DFT results

decomposition of chemisorbed or physisorbed AlClI2 to surface-bound AlI2 and Cl on Al/Ni-terminated NiAl(110) by RPBE//rev-vdW-DF2 -> saddle-point energy with respect to the gaseous reactant -0.38 eV
RhCl(CO)2_ads + SiH3_ads → Rh(CO)2_ads + SiH3Cl_ads over MnP-type RhSi(011) with Si termination (cell axes b < a < c) by harmonic transition-state theory on RPBE//rev-vdW-DF2 (remark: further bonds break past the saddle) -> log10 of the forward rate constant in s⁻¹ at 200 °C, per site at unit coverages 8.0, log10 of the forward rate constant in s⁻¹ at 300 °C, per site at unit coverages 8.9, log10 of the forward rate constant in s⁻¹ at 400 °C, per site at unit coverages 9.6, log10 of the reverse rate coefficient in s⁻¹ per surface site at 300 °C, for unit coverages of the reacting species 8.8
OH-terminated amorphous HfO2 (6.7 OH nm⁻²), reaction Hthd → thd* + H* (by O-H scission; Hthd = 2,2,6,6-tetramethyl-3,5-heptanedione (enol)), surface cell area 2.39 nm² by optB88-vdW//r²SCAN+rVV10 (remark: not checked against measurements; one patch of a glass that a learned potential made; other bonds change too) -> reaction energy from the separated reactants to the adsorbed products -1.82 eV
amorphous Si3N4 slab terminated by NH2 (4.3 nm⁻²) and NH (4.3 nm⁻²), surface N atom (bonded to 2 H and Si, and to Ga of the adsorbate; 0.9 Å below the adsorbate-free surface's top heavy atom) beside intact adsorbed GaMe3, surface coverage 0.86 nm⁻² by PBEsol ΔSCF on r²SCAN+rVV10 geometries (remark: its lab check passed, but had no case like this; one small patch, and a learned potential made the glass; the surface is metastable, as it has a lower form) -> N 1s core-electron binding energy (CEBE) from the adsorbate-free substrate's vacuum level on a scale anchored to one measured line 402.98 eV, ΔBE(N 1s) vs. the substrate peak 1.82 eV
one additional Cl atom incorporated in an amorphous MoN matrix, mean across simulation boxes, uncorrected for zero-point motion by DFT-r2SCAN (remark: not checked against measurements; a site's energy may be too low, if the glass itself settled; a most stable site has a host atom moved to another place, and a lower one may have been missed; the glass itself settled at a site, which makes this unsure; a learned potential made the glass) -> E_sol (most stable site, per atom, vs. Cl2 gas) -0.94 eV
AlCl adsorbed on Mo(110), supercell area of 1.12 nm² by r²SCAN+rVV10//rev-vdW-DF2 (remark: not checked against measurements) -> average adsorption energy per adsorbate at a coverage of 0.9 nm⁻² (negative if bound) -3.19 eV, average adsorption energy per adsorbate at a coverage of 7.1 nm⁻² (negative if bound) -3.52 eV, average adsorption energy per adsorbate at a coverage of 8.9 nm⁻² (negative if bound) -3.52 eV, average adsorption energy per adsorbate at a coverage of 10.7 nm⁻² (negative if bound) -3.41 eV, average adsorption energy per adsorbate at a coverage of 11.6 nm⁻² (negative if bound) -3.17 eV, average adsorption energy per adsorbate at a coverage of 12.5 nm⁻² (negative if bound) -2.96 eV
second intermediate in the aqueous cleavage of the B-O bond of B(OH)2-OSi(OH)3 (a cluster model of borosilicate glass) by HF with H3PO4, 3 further explicit waters, etchant at 1 mol/L, its parts already together, associative path; at this point: adduct by ωB97M-V/SMD//B3LYP-D4 -> B–O(leaving group) Wiberg bond index 0.54, q_IAO(central B) 0.97 e, q_IAO(leaving O) -0.79 e, Wiberg bond index (WBI) for the new B-F bond 0.74
aqueous cleavage of the B-O bond of B(OH)2-OSi(OH)3 (a cluster model of borosilicate glass) by F⁻ with NH4⁺, 3 extra explicit H2O, [preassociated etchant] = 1 M, associative mechanism by ωB97M-V/SMD//B3LYP-D4 (remark: this method missed its lab check) -> reactant complex (RC) electronic energy relative to infinitely separated reactants -69.7 kJ/mol, relative electronic energy of TS1 (B–F bond forming, separated reactants = 0) -38.1 kJ/mol, Eel(adduct intermediate) − Eel(separated reactants) -77.4 kJ/mol, ΔE(TS2, B–O cleavage) relative to separated reactants -10.9 kJ/mol, Eel(product complex) − Eel(separated reactants) -66.8 kJ/mol
gaseous BaCl2 by PBE0-D3(BJ) -> r(Ba-Cl) between the central atom and the ligand 2.717 angstrom, partial charge on the central Ba from IAO population analysis 1.88 e, Bader charge of the central Ba atom 1.60 e
free-standing monolayer 1H-WS2 with two neighbouring S vacancies in the upper face, 79-atom periodic supercell by r²SCAN+rVV10 -> highest filled level relative to the vacuum (upper face) -5.89 eV, lowest empty level relative to the vacuum (upper face) -4.60 eV
amorphous Ta2O5 with 4.7 OH per nm², reaction [C2H5O]* + HfCl4 → Cl* + [C2H5O]HfCl3 at a full inhibitor layer of ethanol (bound by EtOH + OH* → C2H5O* + H2O; 4.7 per nm²), 1.27 nm² cell by rev-vdW-DF2//r²SCAN+rVV10 (remark: not checked against measurements; from a constrained structure, not a true saddle; one patch of a glass that a learned potential made; the products lie above the transition state; the slab has a lower form; the top may be a constrained point on the way into the layer) -> transition-state energy relative to the separated reactants -0.16 eV
the gas-phase ion-pair formation e⁻ + CHCl2I → CHClI⁺ + Cl⁻ + e⁻ by r²SCAN-D4//ωB97X-D3(BJ) (remark: not checked against measurements) -> thermodynamic energy threshold E_thr at 0 K 7.43 eV
amorphous In-Ga-Zn-O (In:Ga:Zn = 3:2:1), In atom (neighbours O at 2.02, 2.07, 2.17, 2.22, 2.35 and 2.49 Å; nearest metal In at 3.09 Å; 2.64 Å from the defect) at interstitial H (charge +1; as a hydroxyl; nearest metals Ga at 2.4 Å, In at 2.6 Å, In at 2.9 Å, In at 2.9 Å and In at 3.1 Å) by DFT-r2SCAN (remark: such values missed their lab check, which had only other elements; a learned potential made the glass; includes a lasting rearrangement of the glass; the sign means little, as η is near 1) -> QCC C_Q for In-115 366 MHz, EFG tensor asymmetry 0.97
surface-bound SiBr3N(CH3)2 on silicon-terminated tetragonal MoSi2(112) by RPBE//rev-vdW-DF2 (remark: the same calculation in rev-vdW-DF2 missed its lab check) -> adsorption energy, with more negative values meaning stronger binding 0.41 eV, formation energy with gas-phase CH4, NH3, SiH4, HBr and H2 molecules as reference 0.33 eV
amorphous InGaZnO4 (a-InGaZnO4), O atom (neighbours In at 2.11 Å (which has 5 O), In at 2.12 Å (5 O), In at 2.13 Å (5 O); 2.81 Å from the defect) at an O vacancy (charge 0; the missing O was bonded to 1 In, 1 Ga and 1 Zn; nearest metals Ga at 1.7 Å, Zn at 1.8 Å, In at 2.4 Å, Zn at 3.2 Å and In at 3.4 Å) by DFT-r2SCAN (remark: not checked against measurements; a learned potential made the glass; with the core hole its sign may differ) -> initial-state O 1s core-level binding energy shift relative to the O average in the defect-free film 0.06 eV, initial-state contribution to the O 1s binding energy shift, referenced to the same atom with no defect present 0.45 eV
Li-Si co-doped wurtzite AlN with 8.33% Li and 16.7% Si on the cation sites, σ = 0, single SQS configuration, Al36Si8Li4N48 by r²SCAN+rVV10 -> average Born dynamical charge of Al transverse to the c axis 2.56 e, mean Z*zz of Al (z ∥ c) 2.71 e, average Born dynamical charge of Si transverse to the c axis 3.12 e, mean Z*zz of Si (z ∥ c) 3.15 e, average Born dynamical charge of Li transverse to the c axis 0.87 e, mean Z*zz of Li (z ∥ c) 0.96 e
GaAs [F-43m], stretched along [211], otherwise unconstrained by DFT-r2SCAN -> relative change in volume ΔV/V0 under 1% tensile strain 0.6 %, relative change in volume ΔV/V0 under 2.5% tensile strain 1.4 %, relative change in volume ΔV/V0 under 5% tensile strain 2.9 %, relative change in volume ΔV/V0 under 7.5% tensile strain 4.5 %, relative change in volume ΔV/V0 under 10% tensile strain 6.1 %, relative change in volume ΔV/V0 under 12.5% tensile strain 7.8 %
4H-SiC, Ge-vacancy pair (Ge_Si–Vac_C), 4H polytype, charge -1, spin 1/2, on the hexagonal site of C and the hexagonal site of Si, about C1 symmetry, nucleus: Si with 3 C at 1.88 to 1.91 Å, with the most spin by DFT-HSE06 -> Voronoi spin population of the atom 0.367 electrons, s-orbital spin population in the atom's PAW sphere 0.049 electrons, spin-up minus spin-down p occupation in the atom's PAW sphere 0.136 electrons, Nd↑ − Nd↓ in the atom's PAW sphere 0.003 electrons
H2S on the hydroxylated (0001) face of alpha-phase Al2O3 bearing 15.3 bridging OH nm⁻², associative (non-dissociative) adsorption at 0.73 nm⁻² by RPBE-D3//r²SCAN+rVV10 (remark: not checked against measurements) -> Ead (negative values indicate attraction to the surface) -0.47 eV
gaseous Ti(SiH3)Cl3 by PBE0-D3(BJ) -> r(Ti-Si) between the central atom and the ligand 2.555 angstrom, r(Ti-Cl) between the central atom and the ligand 2.169 angstrom, partial charge on the central Ti from IAO population analysis 1.08 e, Bader charge of the central Ti atom 1.76 e
third transition state for Y–O bond cleavage in Y(OH)2(H2O)-OY(OH)2(H2O) (Y2O3 cluster model) by H3PO4 in water, 3 further explicit waters, etchant at 1 mol/L, a path on which the metal first binds the new group; at this point: Y-O forms by ωB97M-V/SMD//B3LYP-D4 -> Y–O(leaving group) Wiberg bond index 0.45, q_IAO(central Y) 1.47 e, q_IAO(leaving O) -0.83 e, WBI(Y–O, forming) 0.10
reaction Ir(MeCp)* → Ir(cyclo[C(CH2)CHCHCHCH])* + H* on Ir(111) by rev-vdW-DF2 (remark: this method missed its lab check; the barrier may be too low, as DFT didn't follow the whole path) -> intrinsic activation energy of the surface step, from the adsorbed reactant 0.96 eV
bare Si(100), with buckled dimers (p(2×2)), C atom (bonded to N and 2 C; one of 2 alike) of intact adsorbed benzotriazole, coverage 0.85 per nm² by r²SCAN+rVV10 -> bonded C–N distance 1.36 angstrom, min. C-C bond distance 1.38 angstrom, largest bond length d(C–C) 1.48 angstrom, height h above the top non-H atom of the adsorbate-free slab 1.8 angstrom
a shorted capacitor of polar (Pca21) ZrO2 (001) between Ru(0001) electrodes, 8 cation planes thick, hcp Ru strained to fit the film, abrupt single-domain model, polarization counted from cubic fluorite, at the interface that the polarization points toward by r²SCAN+rVV10 (remark: not checked against measurements; the electrode is strained by up to 5.5%) -> areal density of O(film)–Ru(electrode) contacts 7.5 per nm², shortest O(film)–Ru(electrode) distance 2.14 angstrom, mean contact distance between the film's oxygen and the electrode's ruthenium atoms 2.18 angstrom, areal density of Zr(film)–Ru(electrode) contacts 35.0 per nm², shortest Zr(film)–Ru(electrode) distance 2.69 angstrom, mean contact distance between the film's zirconium and the electrode's ruthenium atoms 3.28 angstrom